NiV3O8 (P1) | r2SCAN+U | nickel site moment: 1.66 μ_B
NpCa2K3O6 (C2/m) | r²SCAN | neptunium site moment: 1.85 μ_B
Rb3Np2PuSe6 (C2/m) | r2SCAN+rVV10 | neptunium site moment: 3.74 μ_B | plutonium site moment: 4.88 μ_B
V3CrMg2O8 (R-3) | r2SCAN+U | chromium site moment: -2.41 μ_B | vanadium site moment: 1.53 μ_B